At the DFT-HSE06 level, MgTi2Pt4Zn intermetallic (space group R-3m, #166) shows a calculated band gap of 0.0 eV.
According to GLLB-SC, Sr2Ca2MgCdP4 (space group Cm, #8) (+2% strain applied along the [100] axis) has a calculated band gap of 2.5 eV.
According to DFT-HSE06, Rb2O8IBr (space group I-4m2, #119) has a calculated band gap of 4.7 eV.
According to DFT-r2SCAN, Ag3AsSe3 (space group R3c) has a calculated band gap of 1.0 eV.
According to DFT (LDA), C8H28F10N4O2Ti2 (space group P2_1/c, #14) (remark: not the ground state) has a calculated band gap of 0.6 eV.
According to evGW0@r2SCAN, elemental sulfur (space group Pnnm, #58) has a calculated band gap of 3.9 eV. When S (native sulfur, Fddd) is measured, the band gap is 2.6 eV (approximate).
According to DFT-HSE06, Hf3TaSe7Te (space group P3m1, #156) has a calculated band gap of 0.0 eV.
According to DFT-HSE06, the lanthanum bismuth telluride La2BiTe (space group Cmme, #67) (under biaxial strain of +1.5% in the (001) plane) has a calculated band gap of 0.0 eV.